Calculated properties

DFT (r2SCAN) run on SrCaSi3 [Cmcm] finished: ΔE_f = -0.48 eV per atom
DFT (r2SCAN) run on CaPtCd2 [Cmcm] finished: ΔE_f = -0.63 eV per atom
DFT (r2SCAN) run on Ni5SiB [P4/nbm] finished: ΔE_f = -0.35 eV per atom
DFT (r2SCAN) run on PbPtSe [P213] finished: ΔE_f = -0.46 eV per atom
r2SCANh run on CoGa35N36 [P3m1] finished: ΔE_f = -0.64 eV per atom
DFT (r2SCAN) run on Ni4Cu2GeSi [P4/mmm] finished: ΔE_f = -0.23 eV per atom
r2SCAN+rVV10 run on Zn5TeSe4 [I-4m2] finished: ΔE_f = -0.76 eV per atom
DFT (r2SCAN) run on Ho3ZrN4 [Cmmm] finished: ΔE_f = -2.03 eV per atom
r2SCAN+rVV10 run on Ca5Al2Sb6 [Pbam] finished: ΔE_f = -0.95 eV per atom
DFT (r2SCAN) run on CoIr3 [P63/mmc] finished: ΔE_f = 0.05 eV per atom
DFT (r2SCAN) run on PdIn2 [Fm-3m] finished: ΔE_f = -0.48 eV per atom
DFT (r2SCAN) run on ScIrAl [Pnma] finished: ΔE_f = -1.04 eV per atom